First-principles data

transition-state theory on rev-vdW-DF2//r²SCAN+rVV10 gives the reaction HfCp2Me2 → C12H15Hf* + H* (by C-H scission, with the H going to the surface's N; HfCp2Me2 = bis(cyclopentadienyl)dimethylhafnium) on bare TiN(100) (1.16 nm² cell, gas at 10 Pa) (remark: this method missed its lab check on sticking probabilities; with estimated vibrations) a log10 of the rate constant of the reaction from the adsorbed state in s⁻¹ (250 °C) of 3.3.
HSE06 gives polar orthorhombic (Pca21) Hf0.5Zr0.5O2 with Al on 3.12% of the cation sites, Y on 3.12% of the cation sites and compensating vacancies on 1.56% of the O sites (stress-free, one quasi-random Hf15Zr15AlYO63 cell) (remark: not checked against measurements) a theoretical band gap (counting any defect levels) of 5.37 eV.
r2SCAN predicts that an O atom (bonded to 1 In and 2 Ga; to 3 Ga without the defect; 2.56 Å from the defect) at interstitial H (charge -1; as H on metal; nearest metals Ga at 1.5 Å, Zn at 2.3 Å, Ga at 2.5 Å, Ga at 2.9 Å and Zn at 3.0 Å) in amorphous InGaZnO$_4$ (a-InGaZnO$_4$) (remark: such values missed their lab check; a learned potential made the glass; the structure isn't a minimum in HSE06; usually not the lowest form at this charge) has a quadrupole coupling C_Q of ¹⁷O of 5.49 MHz and a field-gradient asymmetry η of 0.72.
r2SCAN gives polar orthorhombic (Pca21) Hf0.5Zr0.5O2 with Y on 6.25% of the cation sites and compensating vacancies on 1.56% of the O sites ((111) film at -3% biaxial strain, one quasi-random Hf15Zr15Y2O63 cell, uniform polarization reversal with the polar and spacer layers swapping roles) (remark: not checked against measurements) a switching barrier of 34.2 meV per formula unit, an energy of the reversed state relative to the start, with the dopants left in place of 21.0 meV per formula unit and a spontaneous polarization (half the charge switched along c) of 51.4 μC/cm².
r²SCAN ΔSCF on r²SCAN+rVV10 geometries gives a C atom (bonded to 3 H and C) of intact adsorbed HNEtMe on bare Si(100), with buckled dimers (p(2×2)) (coverage 0.85 per nm²) a core-level C 1s binding energy (from the vacuum level of the adsorbate-free surface, calibrated to one measured line) of 290.63 eV.
CCSD(T)//ωB97X-D3(BJ) gives gaseous CaI2 (name: calcium diiodide) (remark: not checked against measurements; probably a little low, as the bonds to iodine come out too short) a vertical electron affinity of 1.01 eV and an anion vertical detachment energy of 1.48 eV.
ωB97M-V/SMD//B3LYP-D4 with 12 explicit outer waters gives [GaI(H$_2$O)$_5$]²⁺(aq) (six-coordinate octahedral, total spin 0) a total intrinsic atomic orbital charge on the outer waters of 0.76 e.
RPBE on rescaled r²SCAN geometries predicts that the V_Ni–C complex in trinickel silicide (Pm$\bar{3}$m, #221) (C with 5 Ni neighbors, incl. vacancy formation, μ_C from diamond, μ_Ni from pure Ni) (remark: not checked against measurements) has a solution energy (without zero-point energy) of 2.40 eV.